compound; space group; system; theory; result
La3AgGeS7; P63; at 300 K; r2SCAN; "κ_ph ∥ a 1.6 W/m-K; lattice thermal conductivity along the b axis 1.6 W/m-K; c-axis lattice thermal conductivity 3.3 W/m-K"
tetragonal BaNd2Sc2O7; P4_2/mnm; at 600 K; r2SCAN; "κ_L 2.3 W/m-K; κ_lat without phonon-isotope scattering 2.3 W/m-K; lattice thermal conductivity at a grain size of 100 nm 2.0 W/m-K; thermal diffusivity of the lattice 0.85 mm²/s; constant-volume volumetric heat capacity ρc_v 2.75 MJ/(m³ K); heat-capacity-weighted anharmonic phonon linewidth as a percentage of frequency 5.9"
Ca3Si2O7; Ima2; at 600 K; r2SCAN; "κ_L 1.6 W/m-K; κ_lat without phonon-isotope scattering 1.6 W/m-K; lattice thermal conductivity at a grain size of 100 nm 1.5 W/m-K; thermal diffusivity of the lattice 0.57 mm²/s; constant-volume volumetric heat capacity ρc_v 2.78 MJ/(m³ K); heat-capacity-weighted anharmonic phonon linewidth as a percentage of frequency 4.4"
orthorhombic LaAuO3; Pbcm; at 300 K; r2SCAN; "κ_L 8.3 W/m-K; κ_lat without phonon-isotope scattering 8.3 W/m-K; lattice thermal conductivity at a grain size of 100 nm 4.6 W/m-K; thermal diffusivity of the lattice 3.7 mm²/s; constant-volume volumetric heat capacity ρc_v 2.22 MJ/(m³ K); heat-capacity-weighted anharmonic phonon linewidth as a percentage of frequency 1.8"